Relaxed structures from a DFT study of Ga on Hf's site next to N on O's site in HfZrO4 (Pc)

They can include metastable forms and reference structures, such as a clean host or a free molecule. Learned potentials proposed many of the starting structures, and made any amorphous part.

A periodic cell (GaHf23NO95Zr24, charge +2), relaxed in HSE06:
144
Lattice="-5.2703 -10.0914 5.0721 -5.2277 5.0457 -10.1443 5.2845 -5.0457 -10.1443" pbc="T T T"
Zr -0.106 -1.201 -17.742
O -1.345 -4.886 -16.495
O -1.363 0.174 -16.484
O -0.673 -2.197 -15.941
Hf -2.409 -6.182 -15.168
Hf 0.245 -3.857 -15.204
Hf -2.408 -1.173 -15.217
O -1.14 -4.863 -13.954
O -1.167 0.221 -13.951
O -3.78 -5.213 -13.922
O -3.769 -0.136 -13.947
O -4.536 -7.923 -13.385
O -1.89 -7.211 -13.391
O -4.517 -2.859 -13.402
O 0.74 -2.86 -13.402
O -1.882 -2.155 -13.418
Zr -2.748 -8.91 -12.68
Zr -0.106 -6.222 -12.666
Zr -2.729 -3.839 -12.678
Zr -0.118 -1.166 -12.683
Zr -2.717 1.242 -12.689
Zr -5.37 -6.256 -12.642
Zr 2.514 -3.835 -12.644
O -3.995 -10.284 -11.411
O -1.369 -9.902 -11.417
O -4.001 -5.221 -11.384
O 1.239 -5.223 -11.396
O 3.855 -4.868 -11.386
O -1.375 -4.848 -11.402
O -3.984 -0.118 -11.431
O -1.37 0.216 -11.413
O -3.325 -7.887 -10.884
O -5.966 -7.253 -10.872
O -0.705 -7.223 -10.858
O 1.923 -2.851 -10.855
O -3.364 -2.815 -10.916
O -5.949 -2.163 -10.926
O -0.713 -2.18 -10.875
O -3.339 2.24 -10.912
Ga -5.072 -3.759 -10.657
Hf -2.417 -11.272 -10.153
Hf -5.044 -8.93 -10.162
Hf -2.407 -6.22 -10.174
Hf -2.444 -1.168 -10.181
Hf 0.203 -8.928 -10.15
Hf 2.808 -6.228 -10.139
Hf 0.187 -3.862 -10.139
Hf -5.06 1.164 -10.132
O -3.806 -10.283 -8.883
O -1.19 -9.893 -8.874
O 1.432 -5.24 -8.88
O -1.187 -4.859 -8.852
O 4.06 -4.883 -8.866
O -3.854 -0.256 -8.876
O -6.447 0.162 -8.864
O -1.203 0.18 -8.878
N -4.984 -4.347 -8.795
O -3.81 -5.172 -8.742
O -4.518 -7.936 -8.367
O -7.061 -7.06 -8.352
O -7.082 -2.253 -8.395
O -1.962 -2.155 -8.359
O -1.9 -12.269 -8.347
O 0.712 -7.928 -8.34
O -1.946 -7.189 -8.347
O 3.35 -7.237 -8.341
O 0.704 -2.867 -8.345
O -4.526 2.151 -8.347
O -4.59 -3.198 -8.067
Zr -0.159 -11.238 -7.588
Zr -2.761 -8.919 -7.615
Zr 2.478 -8.905 -7.596
Zr -0.139 -6.257 -7.605
Zr 2.484 -3.893 -7.628
Zr -5.433 -1.168 -7.574
Zr -0.146 -1.175 -7.608
Zr -2.765 1.169 -7.601
Zr -8.082 -3.734 -7.462
Zr -5.269 -6.337 -7.422
Zr -2.585 -3.797 -7.438
O -6.645 -4.887 -6.438
O -4.012 -10.276 -6.325
O 1.235 -10.276 -6.313
O -1.404 -9.9 -6.303
O -9.311 -5.185 -6.312
O 1.239 -5.249 -6.334
O -1.346 -4.913 -6.276
O -4.021 -0.196 -6.325
O -1.381 0.186 -6.317
O -3.964 -5.208 -6.247
O -3.401 -7.851 -5.863
O -0.76 -2.273 -5.89
O -0.73 -12.283 -5.796
O 1.924 -7.91 -5.784
O -0.722 -7.27 -5.803
O 1.904 -2.878 -5.839
O -6.01 -2.207 -5.807
O -3.324 2.185 -5.805
O -5.974 -7.247 -5.734
O -8.633 -2.823 -5.718
O -3.323 -2.814 -5.741
Hf -7.715 -6.196 -5.067
Hf 0.201 -3.894 -5.07
Hf -5.056 -3.85 -5.064
Hf 0.133 -13.957 -5.033
Hf -2.441 -11.271 -5.046
Hf -5.061 -8.955 -5.045
Hf 0.185 -8.922 -5.044
Hf -2.438 -6.255 -5.029
Hf -2.402 -1.142 -5.033
O -3.825 -10.266 -3.792
O -9.089 -5.228 -3.802
O -3.817 -5.226 -3.77
O -6.453 -4.858 -3.845
O -1.175 -4.853 -3.783
O -3.772 -0.153 -3.79
O -1.085 0.143 -3.787
O -1.185 -9.922 -3.746
O 0.806 -2.76 -3.364
O -1.925 -12.281 -3.254
O -4.533 -7.918 -3.271
O -7.188 -7.219 -3.258
O -1.909 -7.243 -3.273
O -4.543 -2.854 -3.27
O -1.882 -2.187 -3.258
Zr -2.778 -8.907 -2.499
Zr -5.405 -6.235 -2.536
Zr -0.131 -6.202 -2.536
Zr -2.78 -3.862 -2.522
Zr -0.138 -1.202 -2.473
O -4.031 -5.231 -1.251
O -4.055 -10.302 -1.242
O -1.4 -4.855 -1.247
O -1.428 -9.898 -1.136
O -3.354 -7.877 -0.752
O -5.962 -7.233 -0.718
O -3.367 -2.851 -0.732
O -0.731 -2.203 -0.726
Hf -2.5 -11.354 -0.036
Hf -5.035 -8.891 0.028
Hf -2.448 -6.22 -0.008
O -3.578 -10.111 1.256
O -3.832 -5.234 1.276
O -4.566 -7.865 1.837

A periodic cell (GaHf23NO95Zr24, charge +1, net moment 1 μB), relaxed in HSE06:
144
Lattice="-5.2703 -10.0914 5.0721 -5.2277 5.0457 -10.1443 5.2845 -5.0457 -10.1443" pbc="T T T"
Zr -0.106 -1.173 -17.745
O -1.371 -4.881 -16.476
O -1.365 0.181 -16.479
O -0.682 -2.202 -15.959
Hf -2.416 -6.239 -15.225
Hf 0.211 -3.873 -15.214
Hf -2.402 -1.184 -15.222
O -1.173 -4.87 -13.954
O -3.785 -0.172 -13.962
O -3.79 -5.247 -13.944
O -1.169 0.166 -13.946
O -4.46 -2.857 -13.504
O -4.521 -7.904 -13.408
O -1.882 -7.225 -13.413
O 0.733 -2.873 -13.408
O -1.878 -2.202 -13.434
Zr -2.761 -8.898 -12.668
Zr -0.118 -6.235 -12.682
Zr -2.748 -3.916 -12.74
Zr 2.499 -3.864 -12.665
Zr -0.129 -1.191 -12.677
Zr -2.75 1.211 -12.671
Zr -5.379 -6.203 -12.621
O -4.011 -10.276 -11.399
O -1.393 -9.898 -11.395
O -3.995 -5.179 -11.351
O 1.237 -5.239 -11.4
O 3.866 -4.887 -11.401
O -1.397 -4.835 -11.408
O -4.002 -0.123 -11.417
O -1.349 0.228 -11.4
N -4.864 -2.609 -10.964
O -3.494 -2.623 -11.014
O -3.326 -7.896 -10.863
O -0.694 -7.212 -10.876
O 1.899 -2.848 -10.877
O -0.793 -2.21 -10.88
O -3.322 2.204 -10.853
O -5.947 -7.25 -10.843
Hf -2.425 -11.261 -10.14
Hf -5.057 -8.925 -10.132
Hf 0.16 -8.884 -10.129
Hf -2.435 -6.21 -10.147
Hf 2.817 -6.224 -10.139
Hf 0.186 -3.87 -10.14
Hf -2.365 -1.045 -10.105
Hf -5.059 1.169 -10.121
Ga -5.042 -4.168 -9.853
O -3.806 -10.287 -8.874
O -1.189 -9.917 -8.869
O 1.441 -5.219 -8.886
O -6.428 -4.911 -8.881
O -1.194 -4.858 -8.874
O 4.078 -4.879 -8.885
O -3.814 -0.18 -8.867
O -6.455 0.173 -8.874
O -1.174 0.211 -8.87
O -3.805 -5.273 -8.826
O -7.11 -2.209 -8.412
O -1.907 -2.161 -8.362
O -1.901 -12.286 -8.348
O -4.545 -7.946 -8.307
O 0.717 -7.897 -8.334
O -7.158 -7.217 -8.313
O -1.907 -7.235 -8.35
O 3.354 -7.219 -8.346
O -4.517 -2.912 -8.278
O 0.713 -2.862 -8.348
O -4.54 2.18 -8.344
Zr -0.164 -11.284 -7.586
Zr -2.766 -8.916 -7.603
Zr 2.499 -8.877 -7.576
Zr -5.385 -6.266 -7.553
Zr -0.149 -6.222 -7.601
Zr -8.009 -3.872 -7.608
Zr 2.491 -3.864 -7.613
Zr -2.763 -3.84 -7.577
Zr -5.38 -1.217 -7.598
Zr -0.132 -1.179 -7.59
Zr -2.774 1.203 -7.574
O -4.025 -10.286 -6.323
O 1.228 -10.287 -6.325
O -1.404 -9.919 -6.329
O -9.291 -5.231 -6.326
O -4.012 -5.239 -6.29
O 1.234 -5.232 -6.336
O -6.654 -4.867 -6.332
O -1.393 -4.866 -6.314
O -4.029 -0.184 -6.324
O -1.406 0.189 -6.328
O -0.73 -12.308 -5.819
O -3.319 -7.898 -5.783
O 1.928 -7.905 -5.814
O -5.955 -7.225 -5.754
O -0.706 -7.235 -5.796
O -8.597 -2.857 -5.822
O -3.328 -2.85 -5.775
O 1.911 -2.85 -5.823
O -5.967 -2.206 -5.796
O -0.716 -2.19 -5.812
O -3.338 2.193 -5.79
Hf 0.185 -13.959 -5.056
Hf -2.443 -11.277 -5.056
Hf -5.03 -8.9 -5.06
Hf 0.178 -8.926 -5.088
Hf -7.701 -6.211 -5.056
Hf -5.056 -3.874 -5.053
Hf 0.188 -3.858 -5.092
Hf -2.442 -1.169 -5.06
Hf -2.426 -6.22 -5.04
O -3.82 -10.278 -3.798
O -1.176 -9.92 -3.812
O -9.076 -5.219 -3.799
O -3.794 -5.227 -3.762
O -6.44 -4.861 -3.8
O -1.179 -4.834 -3.793
O -3.82 -0.178 -3.799
O -1.172 0.182 -3.806
O -1.91 -12.285 -3.277
O -4.523 -7.899 -3.257
O 0.724 -2.853 -3.294
O -1.923 -2.184 -3.263
O -7.183 -7.209 -3.238
O -1.835 -7.239 -3.228
O -4.525 -2.878 -3.242
Zr -0.054 -6.202 -2.628
Zr -2.751 -8.925 -2.532
Zr -5.408 -6.224 -2.528
Zr -2.758 -3.876 -2.493
Zr -0.153 -1.19 -2.531
O -1.488 -9.995 -1.301
O -4.069 -10.249 -1.249
O -4.076 -5.212 -1.224
O -1.397 -5.129 -1.233
O -0.762 -2.269 -0.775
O -3.223 -7.887 -0.721
O -5.95 -7.231 -0.72
O -3.338 -2.89 -0.698
Hf -2.467 -11.274 -0.002
Hf -5.075 -8.911 0.01
Hf -2.605 -6.161 0.104
O -3.822 -10.258 1.275
O -3.876 -5.19 1.304
O -4.516 -7.868 1.767

A periodic cell (GaHf23NO95Zr24, charge -2), relaxed in HSE06:
144
Lattice="-5.2703 -10.0914 5.0721 -5.2277 5.0457 -10.1443 5.2845 -5.0457 -10.1443" pbc="T T T"
Zr -0.115 -1.222 -17.707
O -1.498 -5.013 -16.657
O -1.371 0.167 -16.46
O -0.684 -2.215 -15.889
Hf -2.37 -6.161 -15.215
Hf -2.405 -1.205 -15.201
Ga 0.181 -3.639 -14.924
N -1.131 -4.779 -14.06
O -3.83 -5.254 -13.962
O -3.799 -0.173 -13.962
O -1.171 0.211 -13.941
O -4.527 -7.923 -13.386
O -1.885 -7.216 -13.404
O -4.501 -2.864 -13.437
O -1.906 -2.112 -13.358
O 0.767 -2.809 -13.277
Zr -0.124 -6.135 -12.761
Zr -2.691 -3.896 -12.754
Zr -2.742 -8.893 -12.67
Zr -5.369 -6.219 -12.675
Zr 2.524 -3.871 -12.662
Zr -2.756 1.18 -12.686
Zr -0.139 -1.142 -12.643
O -4.015 -10.283 -11.391
O -1.401 -9.923 -11.398
O -3.984 -5.23 -11.416
O 1.257 -5.227 -11.392
O 3.887 -4.862 -11.388
O -1.363 -4.847 -11.412
O -4.01 -0.188 -11.424
O -1.39 0.204 -11.385
O -3.323 -7.904 -10.856
O -5.941 -7.235 -10.859
O -0.704 -7.234 -10.871
O -5.944 -2.198 -10.906
O -3.321 2.194 -10.884
O -3.301 -2.857 -10.848
O 1.959 -2.869 -10.813
O -0.674 -2.161 -10.821
Hf 0.18 -8.901 -10.154
Hf -2.41 -6.214 -10.16
Hf -5.054 1.167 -10.164
Hf -2.454 -11.299 -10.132
Hf -5.055 -8.918 -10.139
Hf 2.831 -6.224 -10.135
Hf -5.025 -3.855 -10.143
Hf 0.212 -3.865 -10.143
Hf -2.432 -1.18 -10.131
O -3.812 -10.264 -8.867
O -1.19 -9.907 -8.877
O -3.798 -5.231 -8.879
O 1.453 -5.224 -8.872
O -6.41 -4.879 -8.88
O -1.173 -4.863 -8.887
O 4.085 -4.877 -8.857
O -3.814 -0.157 -8.903
O -6.433 0.183 -8.945
O -1.181 0.176 -8.857
O 0.693 -7.911 -8.354
O -7.155 -2.214 -8.409
O -4.544 2.18 -8.353
O -1.903 -12.265 -8.33
O -4.545 -7.918 -8.326
O -7.166 -7.22 -8.328
O -1.922 -7.214 -8.335
O 3.34 -7.222 -8.326
O -4.529 -2.869 -8.336
O 0.721 -2.874 -8.313
O -1.91 -2.171 -8.319
Zr -0.142 -11.269 -7.605
Zr -2.769 -8.901 -7.6
Zr 2.479 -8.928 -7.62
Zr -5.397 -6.225 -7.599
Zr -0.138 -6.225 -7.612
Zr -2.777 -3.855 -7.601
Zr 2.497 -3.869 -7.596
Zr -8.008 -3.836 -7.579
Zr -0.143 -1.18 -7.592
Zr -5.394 -1.144 -7.578
Zr -2.834 1.154 -7.532
O -3.945 -0.306 -6.378
O -4.027 -10.266 -6.311
O 1.173 -10.247 -6.34
O -1.421 -9.91 -6.329
O -9.284 -5.242 -6.316
O -4.026 -5.238 -6.334
O 1.229 -5.227 -6.338
O -6.661 -4.888 -6.328
O -1.393 -4.864 -6.347
O -1.369 0.206 -6.312
O -0.709 -12.281 -5.783
O -3.341 -7.899 -5.786
O 1.91 -7.903 -5.804
O -5.962 -7.236 -5.769
O -0.718 -7.235 -5.811
O -8.6 -2.86 -5.796
O -3.303 -2.903 -5.76
O 1.935 -2.859 -5.783
O -5.973 -2.244 -5.832
O -0.702 -2.18 -5.792
O -3.416 2.142 -5.715
Hf 0.201 -13.962 -5.057
Hf -2.441 -11.269 -5.056
Hf 0.173 -8.914 -5.075
Hf -2.446 -6.211 -5.079
Hf -5.065 -3.866 -5.062
Hf 0.184 -3.865 -5.081
Hf -2.474 -1.147 -5.074
Hf -5.081 -8.916 -5.045
Hf -7.707 -6.232 -5.049
O -3.82 -10.272 -3.79
O -1.201 -9.907 -3.801
O -9.067 -5.221 -3.789
O -3.822 -5.241 -3.801
O -6.445 -4.871 -3.796
O -1.192 -4.87 -3.829
O -3.751 -0.158 -3.766
O -1.164 0.176 -3.793
O -4.554 -7.919 -3.251
O -1.917 -7.232 -3.285
O -4.543 -2.852 -3.288
O 0.709 -2.867 -3.272
O -1.918 -12.264 -3.246
O -7.2 -7.233 -3.226
O -1.91 -2.18 -3.249
Zr -0.145 -6.234 -2.556
Zr -2.777 -8.907 -2.526
Zr -5.429 -6.238 -2.52
Zr -2.798 -3.847 -2.543
Zr -0.147 -1.184 -2.526
O -1.398 -9.905 -1.259
O -4.057 -5.223 -1.267
O -1.41 -4.866 -1.301
O -4.022 -10.282 -1.248
O -3.36 -7.892 -0.743
O -6 -7.244 -0.706
O -3.342 -2.866 -0.711
O -0.723 -2.19 -0.721
Hf -2.443 -11.259 0.012
Hf -5.074 -8.921 0.012
Hf -2.446 -6.214 -0.015
O -3.812 -10.258 1.279
O -3.842 -5.24 1.255
O -4.567 -7.911 1.813

A periodic cell (GaHf23NO95Zr24, charge +2), relaxed in DD-r2SCAN (20.5% exact exchange):
144
Lattice="-5.2573 -10.0683 5.0593 -5.2122 5.0342 -10.1186 5.2723 -5.0342 -10.1186" pbc="T T T"
Zr -0.102 -1.194 -17.699
O -1.33 -4.869 -16.453
O -1.349 0.179 -16.443
O -0.666 -2.186 -15.888
Hf 0.245 -3.85 -15.167
Hf -2.399 -1.166 -15.179
Hf -2.401 -6.163 -15.132
O -3.776 -5.207 -13.889
O -1.143 -4.842 -13.922
O -3.765 -0.142 -13.915
O -1.169 0.228 -13.92
O -4.512 -2.863 -13.354
O 0.732 -2.863 -13.358
O -1.884 -2.137 -13.372
O -4.529 -7.913 -13.341
O -1.89 -7.181 -13.348
Zr -0.114 -1.161 -12.651
Zr -2.707 1.237 -12.657
Zr -2.736 -8.888 -12.649
Zr -5.352 -6.237 -12.608
Zr -0.102 -6.204 -12.636
Zr -2.718 -3.831 -12.646
Zr 2.512 -3.828 -12.616
O -3.975 -10.261 -11.382
O -1.356 -9.872 -11.388
O -3.984 -5.205 -11.352
O 1.247 -5.212 -11.369
O -1.362 -4.833 -11.373
O 3.857 -4.849 -11.358
O -3.965 -0.12 -11.402
O -1.356 0.22 -11.384
O -3.353 -2.813 -10.871
O -5.928 -2.155 -10.889
O -3.324 2.232 -10.872
O -3.312 -7.869 -10.845
O -5.944 -7.23 -10.832
O -0.698 -7.201 -10.818
O 1.925 -2.846 -10.815
O -0.706 -2.171 -10.834
Ga -5.054 -3.745 -10.633
Hf -2.436 -1.162 -10.155
Hf -2.409 -11.241 -10.128
Hf -5.03 -8.911 -10.138
Hf 0.205 -8.907 -10.125
Hf -2.401 -6.2 -10.148
Hf 2.804 -6.209 -10.116
Hf 0.19 -3.854 -10.116
Hf -5.046 1.163 -10.109
O -3.802 -10.265 -8.864
O -1.192 -9.861 -8.856
O 1.423 -5.233 -8.861
O -3.848 -0.258 -8.858
O -1.205 0.189 -8.859
O 4.044 -4.863 -8.848
O -1.191 -4.838 -8.835
N -4.985 -4.337 -8.78
O -6.434 0.169 -8.845
O -3.808 -5.167 -8.729
O -7.067 -2.241 -8.371
O -1.902 -12.226 -8.316
O -4.514 -7.93 -8.337
O 0.703 -7.92 -8.308
O -1.95 -7.158 -8.315
O 3.335 -7.209 -8.313
O -7.048 -7.034 -8.322
O 0.695 -2.869 -8.314
O -1.964 -2.137 -8.326
O -4.521 2.139 -8.316
O -4.588 -3.191 -8.043
Zr -0.155 -11.209 -7.57
Zr -2.751 -8.898 -7.596
Zr 2.475 -8.885 -7.578
Zr -0.135 -6.239 -7.588
Zr 2.479 -3.883 -7.61
Zr -5.412 -1.164 -7.56
Zr -0.143 -1.168 -7.589
Zr -2.755 1.168 -7.582
Zr -5.253 -6.322 -7.405
Zr -2.581 -3.793 -7.43
Zr -8.058 -3.727 -7.443
O -6.617 -4.869 -6.418
O -3.992 -10.254 -6.309
O 1.242 -10.255 -6.296
O -1.391 -9.87 -6.286
O -9.276 -5.176 -6.292
O 1.244 -5.238 -6.318
O -1.336 -4.895 -6.264
O -4.001 -0.197 -6.311
O -1.368 0.192 -6.301
O -3.945 -5.196 -6.237
O -0.751 -2.258 -5.86
O -0.722 -12.248 -5.768
O 1.923 -7.894 -5.756
O -3.389 -7.833 -5.838
O -0.715 -7.246 -5.775
O 1.905 -2.872 -5.813
O -5.99 -2.196 -5.784
O -3.312 2.178 -5.777
O -5.955 -7.224 -5.707
O -8.603 -2.82 -5.694
O -3.312 -2.81 -5.72
Hf -7.695 -6.179 -5.053
Hf 0.201 -3.884 -5.059
Hf -5.043 -3.842 -5.056
Hf 0.134 -13.925 -5.02
Hf -2.433 -11.241 -5.034
Hf -5.047 -8.934 -5.033
Hf 0.185 -8.902 -5.03
Hf -2.43 -6.235 -5.019
Hf -2.397 -1.137 -5.024
O -3.821 -10.248 -3.785
O -9.072 -5.22 -3.794
O -3.814 -5.218 -3.767
O -6.442 -4.837 -3.839
O -1.179 -4.831 -3.779
O -3.772 -0.159 -3.786
O -1.095 0.157 -3.78
O -1.188 -9.889 -3.738
O -4.528 -7.909 -3.253
O -1.912 -7.212 -3.256
O -4.538 -2.855 -3.256
O 0.796 -2.764 -3.346
O -1.928 -12.239 -3.234
O -7.176 -7.188 -3.239
O -1.883 -2.167 -3.242
Zr -2.769 -8.885 -2.492
Zr -5.388 -6.216 -2.531
Zr -0.131 -6.183 -2.531
Zr -2.771 -3.85 -2.52
Zr -0.132 -1.189 -2.473
O -4.012 -5.219 -1.25
O -4.036 -10.279 -1.238
O -1.389 -4.837 -1.246
O -1.416 -9.867 -1.128
O -3.345 -7.859 -0.739
O -5.944 -7.21 -0.705
O -3.354 -2.845 -0.719
O -0.724 -2.19 -0.716
Hf -2.492 -11.324 -0.035
Hf -5.025 -8.87 0.026
Hf -2.441 -6.201 -0.011
O -3.588 -10.1 1.258
O -3.827 -5.228 1.269
O -4.562 -7.856 1.842

A periodic cell (GaHf23NO95Zr24, charge +1, net moment 1 μB), relaxed in DD-r2SCAN (20.5% exact exchange):
144
Lattice="-5.2573 -10.0683 5.0593 -5.2122 5.0342 -10.1186 5.2723 -5.0342 -10.1186" pbc="T T T"
Zr -0.099 -1.17 -17.7
O -1.353 -4.867 -16.433
O -1.348 0.185 -16.436
O -0.672 -2.193 -15.906
Hf -2.405 -6.221 -15.184
Hf 0.215 -3.867 -15.175
Hf -2.391 -1.178 -15.184
O -3.781 -5.24 -13.907
O -1.172 -4.852 -13.921
O -3.776 -0.176 -13.931
O -1.168 0.174 -13.913
O -4.453 -2.859 -13.46
O -4.512 -7.896 -13.365
O -1.88 -7.198 -13.368
O 0.728 -2.877 -13.364
O -1.878 -2.184 -13.39
Zr -2.738 -3.902 -12.703
Zr -2.748 -8.88 -12.637
Zr -5.359 -6.189 -12.59
Zr -0.113 -6.219 -12.65
Zr 2.498 -3.857 -12.633
Zr -0.123 -1.187 -12.645
Zr -2.736 1.206 -12.64
O -3.988 -10.256 -11.369
O -1.377 -9.871 -11.364
O 1.246 -5.23 -11.37
O 3.868 -4.871 -11.371
O -1.384 -4.823 -11.378
O -3.98 -0.127 -11.388
O -1.335 0.229 -11.37
O -3.98 -5.165 -11.317
O -3.484 -2.621 -10.971
N -4.862 -2.602 -10.924
O -3.311 -7.88 -10.824
O -5.924 -7.228 -10.802
O -0.685 -7.192 -10.833
O 1.9 -2.844 -10.836
O -0.788 -2.206 -10.843
O -3.306 2.194 -10.811
Hf -2.415 -11.234 -10.114
Hf -5.039 -8.906 -10.106
Hf 0.164 -8.866 -10.103
Hf -2.425 -6.195 -10.119
Hf 2.814 -6.208 -10.114
Hf 0.188 -3.864 -10.115
Hf -2.359 -1.044 -10.082
Hf -5.043 1.163 -10.097
Ga -5.03 -4.171 -9.838
O -3.799 -10.27 -8.853
O 1.433 -5.215 -8.866
O -6.412 -4.893 -8.859
O 4.064 -4.86 -8.865
O -1.196 -4.84 -8.854
O -6.44 0.18 -8.852
O -1.189 -9.887 -8.847
O -3.801 -5.269 -8.809
O -3.808 -0.188 -8.848
O -1.175 0.218 -8.85
O -7.093 -2.195 -8.382
O -1.9 -12.247 -8.315
O -4.537 -7.938 -8.275
O 0.711 -7.891 -8.3
O -7.144 -7.189 -8.281
O -1.906 -7.208 -8.317
O 3.341 -7.191 -8.314
O -4.51 -2.918 -8.256
O 0.707 -2.866 -8.317
O -1.906 -2.146 -8.332
O -4.532 2.164 -8.313
Zr -0.158 -11.257 -7.566
Zr -2.754 -8.897 -7.583
Zr 2.498 -8.859 -7.557
Zr -0.144 -6.207 -7.581
Zr -7.982 -3.865 -7.588
Zr 2.489 -3.856 -7.594
Zr -2.753 -3.834 -7.561
Zr -5.359 -1.215 -7.579
Zr -0.128 -1.175 -7.571
Zr -2.762 1.198 -7.557
Zr -5.366 -6.25 -7.533
O -4.004 -10.266 -6.305
O 1.236 -10.267 -6.308
O -1.39 -9.892 -6.311
O -9.254 -5.223 -6.31
O -3.99 -5.229 -6.274
O 1.242 -5.223 -6.32
O -6.624 -4.853 -6.313
O -1.378 -4.851 -6.298
O -4.006 -0.187 -6.308
O -1.39 0.193 -6.311
O -0.722 -12.276 -5.791
O -3.304 -7.884 -5.755
O 1.93 -7.891 -5.786
O -0.697 -7.214 -5.767
O -8.567 -2.854 -5.794
O -3.315 -2.846 -5.752
O 1.913 -2.847 -5.795
O -5.945 -2.198 -5.769
O -0.707 -2.18 -5.784
O -3.323 2.184 -5.763
O -5.933 -7.206 -5.725
Hf 0.182 -8.908 -5.074
Hf 0.19 -3.851 -5.079
Hf 0.188 -13.93 -5.045
Hf -2.434 -11.249 -5.042
Hf -5.015 -8.882 -5.045
Hf -7.678 -6.196 -5.042
Hf -2.417 -6.203 -5.028
Hf -5.04 -3.868 -5.04
Hf -2.432 -1.164 -5.048
O -3.814 -10.261 -3.789
O -1.176 -9.89 -3.802
O -9.057 -5.214 -3.792
O -3.787 -5.222 -3.756
O -6.428 -4.842 -3.792
O -1.18 -4.817 -3.785
O -3.814 -0.185 -3.792
O -1.174 0.19 -3.798
O -1.91 -12.245 -3.257
O 0.718 -2.857 -3.275
O -4.516 -7.892 -3.237
O -7.169 -7.182 -3.219
O -1.837 -7.212 -3.211
O -4.517 -2.881 -3.224
O -1.923 -2.168 -3.246
Zr -0.052 -6.188 -2.62
Zr -2.739 -8.906 -2.524
Zr -5.39 -6.208 -2.521
Zr -2.747 -3.867 -2.486
Zr -0.149 -1.185 -2.526
O -1.468 -9.962 -1.289
O -4.045 -10.229 -1.245
O -4.054 -5.202 -1.221
O -1.383 -5.109 -1.226
O -0.755 -2.26 -0.762
O -3.211 -7.872 -0.706
O -5.929 -7.21 -0.704
O -3.323 -2.886 -0.682
Hf -2.458 -11.245 -0.001
Hf -5.059 -8.893 0.01
Hf -2.593 -6.145 0.102
O -3.817 -10.241 1.27
O -3.868 -5.187 1.298
O -4.509 -7.862 1.774
